Calculated properties

| formula | symmetry | case | method | result |
|---|---|---|---|---|
| Fe2OsAl | Imma | - | r²SCAN | volume per atom 13 Å3/atom |
| Hf4W7Tc3Zn2 | P4/mmm | - | r²SCAN | density 15.17 g cm⁻³; decomposition energy (negative if stable) 55 meV per atom; energy of cohesion 6.64 eV/atom; DOS at E$_{F}$ 0.61 per eV per atom |
| strontium titanium tantalum oxide Sr$_{7}$Ti$_{2}$Ta$_{4}$O$_{21}$ | R32 | spin-restricted | r²SCAN | volume per atom 13 Å3/atom |
| Pt2O2(SeO3) | Cmcm | - | r²SCAN+rVV10 | volume per atom 13 Å3/atom |